When the orthorhombic NiSi(0 1 0) surface (Pmmn) (11.4 Å slab) is calculated with PET-OMat-S (machine-learned potential), the specific surface energy is 1.65 J/m2.
We ran PBE+D2 on a freestanding sheet of beta-ZrNI (2 ML) and found that its ionization potential (IP) is 5.06 eV.
When the tetragonal TaNbC2(1 1 0) surface (P4/mmm) (4.4 Å slab) is calculated with r2SCAN+rVV10, the work function φ is 3.35 eV.
When the tetragonal FeCo2(0 0 1) surface (I4/mmm) (21.3 Å slab) is calculated with DFT-PBEsol, the work function φ is 4.71 eV.
We ran DFT-PBE on the orthorhombic LaSi(1 0 0) surface (Cmcm) (4.6 Å slab) (remark: doubtful) and found that its density of states N(E) averaged over approximately EF ± 0.2 eV is 0.607 states/eV per atom.
We ran DFT-PBEsol on a freestanding sheet of InGa2Al3Te6 (remark: doubtful) and found that its EA is 3.28 eV.
We ran revTPSS on a neutral O vacancy (next to 1 Sb) in hexagonal Na2LiSbO4 (P-6m2) ((0001) biaxial strain ε = -1% (indexed on the ordered crystal's axes), 32 atoms per cell, elemental reference states) (remark: doubtful: it includes the strain energy of another functional's geometry) and found that its formation enthalpy is 1.21 eV.
We ran DFT-r2SCAN on a neutral Te interstitial in rhombohedral Cd6Se5Te (R3) (24-atom cell, chemical potentials of the pure elements) (remark: doubtful: it includes the strain energy of another functional's geometry) and found that its formation enthalpy is 2.44 eV.
When the (100) surface of Zn5S4Te (I-4m2) (7.8 Å film) is calculated with DFT-PBEsol, the EA is 3.64 eV.
We ran DFT-PBEsol on the trigonal Au2Ag(0001) surface (P-3m1) (7.0 Å slab) and found that its specific surface energy is 0.86 J/m2.
When the (100) surface of W2FeB2 (Immm) (11.1 Å film) is calculated with DFT-PBEsol (remark: doubtful: it includes the strain energy of another functional's geometry), the specific surface energy is 4.61 J/m2.
We ran DFT-r2SCAN on rhombohedral LiCa3MgB3N6 (R-3m) and found that its reciprocal of the direction-averaged inverse hole effective mass is 0.814 m₀ and its highest zone-center phonon frequency of the computed cell is 1791 cm-1.
We ran RPBE on cubic TiC and found that its density of states N(E) averaged over approximately EF ± 0.4 eV is 0.157 states/eV per atom.
When the orthorhombic PtSi(0 0 1) surface (Pnma) (5.9 Å slab) is calculated with PET-OMat-S (machine-learned potential), the specific surface energy is 1.24 J/m2.
We ran PBE+D3(BJ) on a sheet of Hf2TiSnS8 (Pm) (1 layer) and found that its avg. NN distance rNN is 2.496 angstrom, its geometric thickness (center to center of the outermost atoms) is 3.111 angstrom, its lattice constant a is 3.575 angstrom and its cell length b is 12.45 angstrom.
We ran r2SCAN+SOC on the monoclinic Hf2Zr3N5(1 0 0) surface (C2/m) (9.3 Å slab) and found that its work function φ is 3.94 eV.
When the monoclinic Ge5C3(0 1 0) surface (Cm) (5.0 Å slab) is calculated with rev-vdW-DF2, the computed minimum direct band gap is 0.674 eV.
We ran MACE-MPA-0 (machine-learned potential) on substitutional In on the Ca site in rhombohedral CaCdF4 (R-3m) (1 of 4 replaced) and found that its substitution energy is 5.28 eV.
When the monoclinic PtSeTe(0 1 0) surface (Cm) (7.8 Å slab) is calculated with DFT-r2SCAN, the work function φ is 4.98 eV.
When substitutional W on the Na site in tetragonal NaSn5 (P-421m) (1 of 4 replaced) is calculated with MACE-MPA-0 (machine-learned potential), the substitution energy is 3.72 eV.
When the hexagonal CoAg(11-20) surface (P-6m2) (8.0 Å slab) is calculated with DFT-PBEsol, the avg. NN distance rNN is 2.432 angstrom, the z_max − z_min of the slab's atomic positions is 7.074 angstrom and the minimum distance between any two atoms is 2.213 angstrom.
When the tetragonal YOCl(1 0 0) surface (5.9 Å slab) is calculated with DFT-PBE, the ionization potential (IP) is 6.70 eV.
We ran DFT-r2SCAN on a neutral Te vacancy (site 3 of 7) in Mo4STe7 (P3m1) (36-atom cell) (remark: doubtful) and found that its total magnetization of the cell is 0.124 μ_B and its maximum local spin moment is 0.062 μ_B.
When a neutral C vacancy (site 2 of 3) in GeSi8C3 (P3m1) (36-atom cell) is calculated with PBE+D3, the density of states N(E) averaged over approximately EF ± 0.4 eV is 0.160 states/eV per atom.
We ran WC on a neutral Al vacancy (6-fold site) in GaAlO3 (Cm) (30-atom cell, from the pure elements) (remark: doubtful: it includes the strain energy of another functional's geometry) and found that its formation enthalpy is 12.31 eV.
We ran MACE-MPA-0 (machine-learned potential) on the (010) surface of TiGeO4 (Cmmm) (9.6 Å film) and found that its specific surface energy is 0.94 J/m2.
We ran DFT-PBEsol on GaAlNP (P3m1) and found that its bulk modulus is 118 GPa.
When the monoclinic TiGeSi(0 0 1) surface (C2/c) (6.5 Å slab) is calculated with DFT-r2SCAN, the density of states N(E) averaged over approximately EF ± 0.2 eV is 0.877 states/eV per atom.
We ran DFT-PBEsol on the trigonal Cr2NCl(11-20) surface (P3m1) (7.8 Å slab) (remark: doubtful) and found that its specific surface energy is 1.02 J/m2.
We ran DFT-PBE on the (001) surface of CrSb2 (Pnnm) (6.3 Å film) (remark: doubtful: it includes the strain energy of another functional's geometry) and found that its specific surface energy is 0.71 J/m2.
When hexagonal SiSn (P63mc) is calculated with DFT-PBE, the mean atomic volume is 28.1 Å3/atom.
We ran r2SCAN+rVV10 on the orthorhombic AgCuAl(1 0 0) surface (Imm2) (4.5 Å slab) and found that its work function φ is 4.36 eV.